compound, symmetry, case, method, result
Ba2Fe3O8, "P-1, no. 2", T = 600 K, r²SCAN+U, "median phonon group velocity (heat-carrying modes, κ_max direction) 2.1 km s⁻¹; median lifetime of phonons carrying heat along the best-conducting direction 3.6 ps"
Hg3VS2F6, "C2/m, no. 12", T = 300 K, r²SCAN+U+rVV10, "median v_g (heat carriers, lowest-κ direction) 0.85 km s⁻¹; median lifetime of the phonons responsible for heat conduction along the hardest heat-flow direction 9.3 ps"
CaRh3B2, "P6/mmm, no. 191", T = 300 K, DFT (r2SCAN), "median v_g (heat carriers, lowest-κ direction) 2.0 km s⁻¹; median lifetime of the phonons responsible for heat conduction along the hardest heat-flow direction 11 ps"
MnSbS2Br, C2/m, at 300 K, r²SCAN+rVV10, "median v_g (heat carriers, lowest-κ direction) 1.3 km s⁻¹; median lifetime of the phonons responsible for heat conduction along the hardest heat-flow direction 15 ps"
YMoN3, "P21/m, no. 11", T = 600 K, DFT (r2SCAN), "median phonon group velocity (heat-carrying modes, κ_max direction) 2.8 km s⁻¹; median lifetime of phonons carrying heat along the best-conducting direction 5.6 ps"
Bi2OS2, "Cmc21, no. 36", T = 300 K, DFT (r2SCAN), "median phonon group velocity (heat-carrying modes, κ_max direction) 1.4 km s⁻¹; median lifetime of phonons carrying heat along the best-conducting direction 5.2 ps"
Y2BiO2, I4/mmm, at 600 K, DFT (r2SCAN), "median v_g (heat carriers, lowest-κ direction) 1.7 km s⁻¹; median lifetime of the phonons responsible for heat conduction along the hardest heat-flow direction 6.3 ps"
NiSiSe3, "C2/m, no. 12", T = 600 K, r²SCAN+rVV10, "median v_g (heat carriers, lowest-κ direction) 1.0 km s⁻¹; median lifetime of the phonons responsible for heat conduction along the hardest heat-flow direction 14 ps"
RuBi4I2, "I4/m, no. 87", T = 300 K, r²SCAN+rVV10, "median v_g (heat carriers, lowest-κ direction) 0.91 km s⁻¹; median lifetime of the phonons responsible for heat conduction along the hardest heat-flow direction 20 ps"
Ba2UO2(PO4)2, "P-1, no. 2", T = 300 K, DFT (r2SCAN), "median v_g (heat carriers, lowest-κ direction) 1.2 km s⁻¹; median lifetime of the phonons responsible for heat conduction along the hardest heat-flow direction 6.9 ps"
TeO3 (tellurium trioxide), "P6322, no. 182", T = 300 K, DFT (r2SCAN), "median phonon group velocity (heat-carrying modes, κ_max direction) 3.3 km s⁻¹; median lifetime of phonons carrying heat along the best-conducting direction 19 ps"
Ca3CoScO6, R-3c, at 600 K, r²SCAN+U, "median v_g (heat carriers, lowest-κ direction) 3.1 km s⁻¹; median lifetime of the phonons responsible for heat conduction along the hardest heat-flow direction 2.3 ps"